First-principles data

gaseous CH3I, name: iodomethane
functional: PBE0-D3(BJ)//ωB97X-D3(BJ)
remark: not checked against measurements
adiabatic electron affinity (the anion is in loosely held pieces): 0.72 eV
anion vertical detachment energy (the anion is in loosely held pieces): 3.08 eV

gaseous WOF3(OMe2), name: (dimethyl ether)trifluorooxotungsten
functional: ωB97M-V//ωB97X-D3(BJ)
remark: not checked against measurements; a ground state's spin is unsure
adiabatic electron affinity (the anion is in loosely held pieces): 1.43 eV

gaseous Hf(NMe2)3(OiPr), name: tris(dimethylamido)(isopropoxo)hafnium
functional: ωB97M-V//ωB97X-D3(BJ)
remark: not checked against measurements; the ion is at best metastable
adiabatic electron affinity: -0.68 eV
anion vertical detachment energy: 0.41 eV

gaseous Ru(OH)3, name: trihydroxoruthenium
functional: ωB97M-V//ωB97X-D3(BJ)
remark: not checked against measurements; a ground state's spin is unsure
adiabatic electron affinity: 1.37 eV
anion vertical detachment energy: 1.45 eV

gaseous MgH(NH2), name: amidohydridomagnesium
functional: ωB97M-V//ωB97X-D3(BJ)
remark: not checked against measurements; the ion is at best metastable
adiabatic electron affinity: -0.01 eV
anion vertical detachment energy: 0.50 eV

gaseous W(O)H2, name: dihydridooxotungsten
functional: B2GP-PLYP-D3(BJ)//ωB97X-D3(BJ)
remark: not checked against measurements; a ground state's spin is unsure
adiabatic electron affinity: 1.29 eV
anion vertical detachment energy: 1.31 eV

gaseous BCl2(NSi2H6), name: dichloro(disilylamino)borane
functional: PBE0-D3(BJ)//ωB97X-D3(BJ)
remark: not checked against measurements; the ion is at best metastable
adiabatic electron affinity: 0.14 eV
anion vertical detachment energy: 1.86 eV

gaseous ZrH2Cl, name: chlorodihydridozirconium
functional: ωB97M-V//ωB97X-D3(BJ)
remark: not checked against measurements; a structure keeps a stray imaginary mode; a ground state's spin is unsure
adiabatic electron affinity: 1.06 eV

gaseous HfF4(NMe3), name: tetrafluoro(trimethylamine)hafnium
functional: r2SCAN-D4//ωB97X-D3(BJ)
remark: not checked against measurements; the ion is at best metastable; a dipole-bound anion wouldn't show in this basis
adiabatic electron affinity: -0.37 eV

gaseous Ni(CO)3(N2), name: tricarbonyl(dinitrogen)nickel
functional: ωB97M-V//ωB97X-D3(BJ)
remark: not checked against measurements
adiabatic electron affinity (the anion is in loosely held pieces): 0.77 eV
anion vertical detachment energy (the anion is in loosely held pieces): 1.07 eV

gaseous TiF3(NH3), name: amminetrifluorotitanium
functional: ωB97M-V//ωB97X-D3(BJ)
remark: not checked against measurements; a ground state's spin is unsure; spin-contaminated
adiabatic electron affinity (the anion is in loosely held pieces): 0.27 eV
anion vertical detachment energy (the anion is in loosely held pieces): 1.53 eV

gaseous Ni(C2Me2)(CO)3, name: (2-butyne)tricarbonylnickel
functional: PBE0-D3(BJ)//ωB97X-D3(BJ)
remark: not checked against measurements
adiabatic electron affinity (the anion is in loosely held pieces): 0.75 eV
anion vertical detachment energy (the anion is in loosely held pieces): 1.35 eV

gaseous Si(vinyl)F3, name: trifluoro(vinyl)silane
functional: PBE0-D3(BJ)//ωB97X-D3(BJ)
remark: not checked against measurements; the ion is at best metastable; a dipole-bound anion wouldn't show in this basis
adiabatic electron affinity: 0.02 eV

gaseous HfEt(NMe2)3, name: tris(dimethylamido)(ethyl)hafnium
functional: PBE0-D3(BJ)//ωB97X-D3(BJ)
remark: not checked against measurements; the ion is at best metastable
adiabatic electron affinity: -0.62 eV
anion vertical detachment energy: 0.39 eV

gaseous ZnEt(vinyl), name: ethyl(vinyl)zinc
functional: r2SCAN-D4//ωB97X-D3(BJ)
remark: not checked against measurements; the ion is at best metastable
adiabatic electron affinity: -0.27 eV
anion vertical detachment energy: 0.38 eV

gaseous SF5, name: sulfur pentafluoride
functional: PBE0-D3(BJ)//ωB97X-D3(BJ)
remark: this method's mean absolute error is over its lab check's limit
adiabatic electron affinity: 3.87 eV

gaseous SiMe2(OCH2CF3), name: dimethyl(2,2,2-trifluoroethoxo)silicon
functional: ωB97M-V//ωB97X-D3(BJ)
remark: not checked against measurements
adiabatic electron affinity: 1.45 eV

gaseous GeH(OH)3, name: trihydroxygermane
functional: PBE0-D3(BJ)//ωB97X-D3(BJ)
remark: not checked against measurements; the ion is at best metastable
adiabatic electron affinity: -0.24 eV
anion vertical detachment energy: 1.58 eV

gaseous CH3OCH2C(O)CH3
functional: ωB97M-V//ωB97X-D3(BJ)
remark: not checked against measurements; the ion is at best metastable
adiabatic electron affinity: -0.67 eV

gaseous TiCl3I, name: trichloroiodotitanium
functional: ωB97M-V//ωB97X-D3(BJ)
remark: not checked against measurements; unsure, as CCSD(T) disagrees
adiabatic electron affinity: 3.25 eV

gaseous MoCl(NEt2), name: chloro(diethylamido)molybdenum
functional: ωB97M-V//ωB97X-D3(BJ)
remark: not checked against measurements; a ground state's spin is unsure
adiabatic electron affinity: 1.06 eV

gaseous c-C4H3F5, name: 1,1,2,2,3-pentafluorocyclobutane
functional: r2SCAN-D4//ωB97X-D3(BJ)
remark: not checked against measurements; the ion is at best metastable
adiabatic electron affinity (the anion is much stretched): -0.12 eV
anion vertical detachment energy (the anion is much stretched): 2.74 eV

gaseous SeH(tBu), name: (tert-butyl)hydridoselenium
functional: B2GP-PLYP-D3(BJ)//ωB97X-D3(BJ)
remark: not checked against measurements; the ion is at best metastable
adiabatic electron affinity (the anion is in loosely held pieces): -0.19 eV
anion vertical detachment energy (the anion is in loosely held pieces): 2.27 eV

gaseous IrCp(py), name: (cyclopentadienyl)(pyridine)iridium
functional: B2GP-PLYP-D3(BJ)//ωB97X-D3(BJ)
remark: not checked against measurements; the ion is at best metastable; a dipole-bound anion wouldn't show in this basis
adiabatic electron affinity (the anion is rearranged): -0.01 eV